DFT results

MACE-MPA-0 (machine-learned potential) run on ordered Sc₀.₁₂₅Al₀.₆₂₅In₀.₂₅N (space group P2/m) finished: ΔHf = -0.9 eV/atom
r2SCAN run on Ga3Al2NP4 (space group R3m), S substituting for P (site 3 of 4), 6.25% S finished: a-axis lattice constant = 3.747 Å, unit-cell parameter c = 45.68 Å, ⟨dNN⟩ (dopant site, 4-fold coordination) = 2.409 Å, volume change per atom = 0.303 %
r2SCAN+rVV10 run on ZrSnS₄ (space group P3m1), In on the Sn site (In_Sn), substitution level 1/4 (remark: doubtful: the moment doesn't fit the electron count, so bands are partly filled on this k-mesh) finished: net μ_spin per cell = 0.628 μB, highest spin moment of any atom = 0.071 μB
PBE run on (11-20)-oriented HfMoC surface (space group P3m1), film thickness 4.7 Å finished: workfunction = 3.4 eV
HSE06@PBE run on (110)-oriented ordered InP₀.₅As₀.₅ surface (space group I-42d), film thickness 6.3 Å finished: ionization energy = 5.4 eV
revPBE run on (110)-oriented TiPtSi surface (space group F-43m), film thickness 10.4 Å finished: conduction band minimum below the vacuum level = 3.9 eV
r2SCAN run on (100)-oriented Ir₂B₃ surface (space group C2/m), film thickness 20.9 Å finished: density of states within about 0.2 eV of the Fermi energy = 0.259 states/eV per atom
PBEsol run on ZrN, (10-10) surface slab, about 8 Å thick, with niobium in place of the outermost zirconium finished: workfunction = 3.6 eV